DFT results

one adsorbed H atom on an Pd(111) substrate by DFT-PBEsol (remark: not checked against measurements) => adsorption energy relative to the free atom (negative = bound) -3.157 eV
one adsorbed Pd atom on an Ru(10-10) substrate by r2SCAN+rVV10 (remark: this method missed its lab check on metal adatoms; the slab's magnetism may be an artefact) => adsorption energy relative to the free atom (negative = bound) -4.666 eV
one adsorbed Rh atom on an Au(100) substrate by r2SCAN+rVV10 (remark: this method missed its lab check on metal adatoms; the adatom is metastable, as it's lower once it enters or rearranges the surface; functionals disagree on its spin) => adsorption energy relative to the free atom (negative = bound) -3.884 eV
a single Co adatom on Ta(110) with Mo in a quarter of its top layer by DFT-PBEsol (remark: the same calculation in r2SCAN+rVV10 missed its lab check on metal adatoms; functionals disagree on its spin; the added element's arrangement is assumed) => adsorption energy relative to the free atom (negative = bound) -5.505 eV